Task: estimate the r2SCAN result for Zn$_6$PtIr (Pmm2).
Answer: calculated band gap with spin-orbit coupling 0.00 eV

Q: What does r2SCAN+U give for InNiAg$_2$F$_7$ weberite?
A: The energy above hull is 12 meV/atom and the density is 5.59 g/cm³.

Q: What does r2SCAN give for Mg3Ir (Pnma)?
A: The states at Fermi level with spin-orbit coupling is 0.33 per eV per atom and the cohesive energy with spin-orbit coupling is 3.19 eV/atom.

Task: estimate the r2SCAN result for NbAlO$_4$ (C2/m).
Answer: electron density of states mass 1.8 m_e, effective density of conduction states at 300 K 6.3e+19 per cm³, distance to the next conduction band 0.01 eV, hole mass 9.4 m_e, hole density of states mass 5.1 m_e and effective density of valence states at 300 K 2.9e+20 per cm³

Q: What does r2SCAN+rVV10 give for C$_4$H$_2$O$_4$N$_2$ (P2$_1$/c)?
A: The mean Bader basin volume (C) is 4.7 Å³, the mean Bader basin volume (H) is 2.3 Å³, the mean Bader basin volume (O) is 15.9 Å³ and the mean Bader basin volume (N) is 13.1 Å³.

Q: What does r2SCAN give for PtLaCa$_2$Sr (P4/mmm)?
A: The states at the Fermi level per eV per atom of its element (Sr 4d) is 0.67, the states at the Fermi level per eV per atom of its element (Ca 3d) is 0.30, the states at the Fermi level per eV per atom of its element (La 5d) is 0.78, the states at the Fermi level per eV per atom of its element (La 4f) is 0.087 and the states at the Fermi level per eV per atom of its element (Pt 5d) is 0.071.

Task: estimate the r2SCAN result for Zn$_3$Pt$_{12}$W (P4/mmm).
Answer: colour CIELAB (L*) 84, colour CIELAB (a*) 2, colour CIELAB (b*) 3 and colour CIELAB (C*) 3

Task: estimate the r2SCAN result for In$_2$Ir$_2$Ba (I4/mmm).
Answer: shear modulus 31.4 GPa, Young's modulus 85.3 GPa, Poisson ratio 0.36, density 10.6 g/cm³, hydrostatic bulk modulus 97.7 GPa and universal anisotropy index 0.70